Simulation summary

- monoclinic Ti4Rh3Au5 in C2/m, No. 12: GGA-PBEsol E_form -0.46 eV/atom
- rhombohedral BaNiSi2 in R3m, No. 160: SevenNet-0 (machine-learned potential) E_form -0.50 eV/atom